r2SCAN+U run on NiF3 in R-3 (remark: without LO-TO splitting) finished: top zone-centre optical mode = 620 cm⁻¹
HSE06 + spin-orbit coupling run on Pd₂Ni₂Zr₃Sb₄ in #6 finished: undoped electrical conductivity over relaxation time along the third principal axis at room temperature = 15 ×10¹⁸ per Ω m s, undoped electrical conductivity over relaxation time along the third principal axis at 600 K = 17 ×10¹⁸ per Ω m s, undoped electrical conductivity over relaxation time along the third principal axis at 900 K = 18 ×10¹⁸ per Ω m s
r2SCAN+U run on IrNi₂CuO₆ in #146, at T = 600 K finished: wavenumber below which vibrational modes carry 50% of the heat current = 72 cm⁻¹, wavenumber below which vibrational modes carry 90% of the heat current = 152 cm⁻¹
r2SCAN+rVV10 run on Bi₂OSe₂ in #36 finished: E_f = -0.71 eV atom⁻¹